DFT results

Crystal & Space group & System & Theory & Result \\
\hline
copper silicide (Cu7Si) & Fm-3m & Ge_Si, substituted fraction x = 1/4 & HSEsol & density of states within about 0.4 eV of the Fermi level 0.187 states/eV per atom \\
Co-Cu compound CoCu8 & I4/mmm & (100)-oriented surface, slab thickness = 11.3 Å & DFT-LDA & work function 4.61 eV \\
yttrium rhodium gallium silicide (YRh2GaSi) & P4/nmm & Zr_Y, substituted fraction x = 1/8 & r²SCAN & density of states within about 0.4 eV of the Fermi level 0.460 states/eV per atom \\
tungsten molybdenum germanide (WMo4Ge10) & Fmmm & Bi_Ge (next to 5 Ge, 2 Mo and 3 W), substituted fraction x = 1/30 & optPBE-vdW & density of states within about 0.4 eV of the Fermi level 0.273 states/eV per atom \\
anticotunnite Li2O & - & P_O, substituted fraction x = 1/16 & SCAN & net spin moment of the cell 1 μB; largest spin moment on one atom 0.329 μB \\
CdHgSSe & P3m1 & (11-20)-oriented surface, slab thickness = 10.6 Å & PET-OMat-S+D3(BJ) (machine-learned potential) & surface energy 0.36 J/m2 \\
BaSr4Zn & P4/mmm & (110) surface, 8.5 Å film & DFT-LDA & work function 1.28 eV \\
Mg2SiGeO6 & C2/m & - & vdW-DF2 & volume 9.3 Å³/atom \\